DFT results

Zn2Co3Ge2, (0001) slab, ≈13-Å-thick layer with the outermost Zn substituted by Cd, indices in the ordered crystal's lattice basis by HSE06 -> N(E) within ~0.2 eV of EF 0.377 states/eV per atom
AlAuMgCa (No. 12) by r2SCAN+rVV10 -> N(E) within ~0.2 eV of EF 0.405 states/eV per atom
PdRhLaP2, (100) slab, ≈8-Å-thick layer with the outermost La substituted by Y, indices in the ordered crystal's lattice basis by WC -> N(E) within ~0.2 eV of EF 0.602 states/eV per atom
MgHf2Ni4Al (P-3m1) by PBEsol -> N(E) within ~0.2 eV of EF 0.639 states/eV per atom, Hill shear modulus 60.96 GPa, VRH-averaged elastic modulus E 161.2 GPa, C11 232.9 GPa, C12 109.3 GPa, C13 110.5 GPa
BiSc5 (100) (No. 65), 4.5 Å thick layer by PBEsol -> N(E) within ~0.2 eV of EF 2.142 states/eV per atom
Ni3PtCr (100) (No. 12), 19.0 Å thick layer by v2-sregTM -> N(E) within ~0.2 eV of EF 1.496 states/eV per atom
Ge2C (I-4m2) by PBEsol -> N(E) within ~0.2 eV of EF 0.068 states/eV per atom
InIr2Ca2, (100) slab, ≈10-Å-thick layer with the outermost Ca substituted by Y, indices in the ordered crystal's lattice basis by LDA -> N(E) within ~0.2 eV of EF 0.529 states/eV per atom
AlNiYb (10-10) (No. 189), 22.8 Å thick layer by r2SCAN+rVV10 (remark: doubtful) -> N(E) within ~0.2 eV of EF 1.533 states/eV per atom
TaSe2 (R-3m), sheet, 4 layers by LDA+SOC -> N(E) within ~0.2 eV of EF 0.592 states/eV per atom
Ga4CoIrSc2 (010) (No. 38), 4.1 Å thick layer by PBEsol -> N(E) within ~0.2 eV of EF 0.904 states/eV per atom
hcp Sn (P63/mmc), (10-10) surface, 11.7 Å film by HSE03+SOC (remark: doubtful) -> N(E) within ~0.2 eV of EF 0.553 states/eV per atom